DFT results

We ran r²SCANh on Li11AgZr4Nb4Te8O48 (#1) and found that its formation energy is -2.10 eV per atom.

We ran r2SCAN on FrRu2P2 (Amm2) and found that its formation energy is -0.65 eV per atom.

We ran r²SCANh on Cu2InBSe4 (#82) and found that its formation energy is -0.40 eV per atom.

When NaBC (#187) is calculated with r2SCAN, the formation energy is -0.12 eV per atom.

We ran PBEsol on Ti8C3N4 (R-3m) and found that its formation energy is -1.47 eV per atom.

We ran r²SCAN+D4 on NbS2Cl2 (#12) and found that its formation energy is -1.28 eV per atom.

When CsAgGeF6 (#216) is calculated with HSE06, the formation energy is -2.41 eV per atom.

When Hg11TcTe4S8 (#1) is calculated with r²SCAN+rVV10, the formation energy is -0.11 eV per atom.

We ran r2SCAN on HfTaCuGeSi2S (#129) and found that its formation energy is -0.68 eV per atom.

We ran r2SCAN on Zr4Be2Ge6TeS (#99) and found that its formation energy is -0.71 eV per atom.

When Ta3PbC2S2 (#194) is calculated with r2SCAN, the formation energy is -0.81 eV per atom.

When Rb3La2Ta3O12 (#230) is calculated with HSE06, the formation energy is -2.90 eV per atom.

When Ag2PbHgTe4 (#166) is calculated with r²SCAN+rVV10, the formation energy is -0.11 eV per atom.

When NiPtTe2 (#160) is calculated with r²SCAN+rVV10, the formation energy is -0.24 eV per atom.

When ordered Ba2Ge0.5Si0.5 (#123) is calculated with r2SCAN, the formation energy is -0.51 eV per atom.

We ran r2SCAN on Hf3GeN (Cmcm) and found that its formation energy is -1.22 eV per atom.